{"formula": "V9W", "sg": "P21/m, No. 11", "case": "(010)-oriented surface, 6.3-Å-thick slab", "xc": "HSE06 hybrid DFT", "computed band gap E_g [eV]": 0.00}
{"formula": "BaPdAs", "sg": "P-6m2, No. 187", "case": "(11-20)-oriented surface, 8.6-Å-thick slab", "xc": "r2SCAN+SOC", "computed band gap E_g [eV]": 0.00}